First-principles data

Q: What does PBEsol give for In5GaSb6 (space group P-4m2, #115) (remark: doubtful)?
A: The lattice thermal conductivity along the c axis at 300 K is 7.173 W/(m K).